When a boron atom occupying a gallium lattice site complexed with a lithium atom occupying a gallium lattice site in Ga1 N1 (charge -1, C1 symmetry, local vibrational mode: the 5th highest of 9, in a phonon gap) is calculated with r2SCAN, the fraction of the mode's kinetic energy localized on the defect's B atom is 0.22, the fraction of the mode's kinetic energy on one N atom 1.67 Å from the defect B atom is 0.17, the fraction of the mode's kinetic energy on one N atom 1.65 Å from the defect B atom is 0.16, the fraction of the mode's kinetic energy on one N atom 1.60 Å from the defect B atom is 0.14, the fraction of the mode's kinetic energy on one N atom 1.66 Å from the defect B atom is 0.11 and the vibration angle of the defect's B atom with respect to the c-axis is 43 deg. When a zirconium atom occupying an yttrium lattice site complexed with interstitial hydrogen in C-type Y2O3 (charge -1, C1 symmetry, local vibrational mode: the 2nd highest of 3) is calculated with r2SCAN, the fraction of the mode's kinetic energy localized on the defect's H atom is 0.97 and the vibration angle of the defect's H atom from a ⟨111⟩ direction is 19 deg. When substitutional nitrogen complexed with interstitial oxygen in Ge (at the measured lattice, charge 0, C1 symmetry, local vibrational mode: the highest of 4, an asymmetric Ge-O-Ge stretch) is calculated with r2SCAN (remark: the cell may be too small), the fraction of the mode's kinetic energy localized on the defect's O atom is 0.90, the fractional contribution to the mode kinetic energy from a Ge neighbour 1.76 Å away from the O of the defect is 0.05, the fractional contribution to the mode kinetic energy from a Ge neighbour 1.80 Å away from the O of the defect is 0.03 and the vibration angle of the defect's O atom from a ⟨111⟩ direction is 2 deg. We ran r2SCAN on an aluminum atom occupying a zinc lattice site complexed with a lithium atom occupying a zinc lattice site in O1 Zn1 (charge 0, Cs symmetry, local vibrational mode: the 6th highest of 10, in a phonon gap) and found that its fraction of the mode's kinetic energy on an O atom 1.96 Å from the defect's Li (larger fraction of 2 such atoms) is 0.04, its kinetic energy distribution (KED) fraction for the more weakly contributing of 2 O atoms located 1.96 Å from the defect Li is 0.04, its kinetic energy distribution (KED) fraction for the more weakly contributing of 2 O atoms located 1.80 Å from the defect Al is 0.03 and its vibration angle of the defect's Li atom with respect to the c-axis is 36 deg. When N on S's site next to O on S's site in 2H-MoS2 (P63/mmc) (2H polytype, at the measured lattice, charge -1, C3v symmetry, local vibrational mode: the 2nd highest of 3, 2-fold degenerate) is calculated with r2SCAN, the fraction of the mode's kinetic energy localized on the defect's N atom is 0.87, the fraction of the mode's kinetic energy localized on the defect's O atom is 0.03, the largest single-atom fractional contribution to the mode kinetic energy among the 3 Mo neighbors 2.02 Å away from the N of the defect is 0.03, the 2nd largest fractional contribution to the mode kinetic energy among the 3 Mo neighbours 2.02 Å away from the N of the defect is 0.03 and the fraction of the mode's kinetic energy on a Mo atom 2.02 Å from the defect's N atom (3rd largest fraction among 3 such atoms) is 0.03. When a boron atom occupying a silicon lattice site complexed with a phosphorus atom occupying a silicon lattice site in 3C-SiC (F-43m) (3C polytype, charge 0, Cs symmetry, local vibrational mode: the 2nd highest of 4, mostly of atoms other than the defect's P and B, in a phonon gap) is calculated with r2SCAN, the higher of the kinetic energy distribution (KED) fractions for the 2 carbon atoms 1.75 Å from the defect's boron is 0.25, the lesser of the fractional contributions to the mode kinetic energy from the 2 C neighbours 1.75 Å away from the B of the defect is 0.18, the fractional contribution to the mode kinetic energy from a C neighbour 1.77 Å away from the B of the defect is 0.10, the higher of the kinetic energy distribution (KED) fractions for the 2 carbon atoms 1.83 Å from the defect's phosphorus is 0.04, the fractional contribution to the mode kinetic energy from a C neighbour 1.82 Å away from the P of the defect is 0.04 and the lesser of the fractional contributions to the mode kinetic energy from the 2 C neighbours 1.83 Å away from the P of the defect is 0.03. We ran r2SCAN on a silicon atom occupying a gallium lattice site complexed with a zinc atom occupying a gallium lattice site in β-Ga2O3 (C2/m) (charge 0, at a 4-fold site of Ga, C1 symmetry, local vibrational mode: the 2nd highest of 4, mainly a stretch of O-Si) and found that its fraction of the mode's kinetic energy on one O atom 1.65 Å from the defect Si atom is 0.41, its fraction of the mode's kinetic energy localized on the defect's Si atom is 0.35 and its fraction of the mode's kinetic energy on one O atom 1.67 Å from the defect Si atom is 0.08. We ran r2SCAN on interstitial P in zinc-blende InP (F-43m) (charge -1, C2 symmetry, local vibrational mode: the 2nd highest of 4 found about its light atoms) (remark: may depend on the cell's size and k-points) and found that its fraction of the mode's kinetic energy on a nearby In atom (smaller contribution of 2 such atoms) is 0.02 and its vibration angle of the defect's P atom from a ⟨110⟩ direction is 12 deg.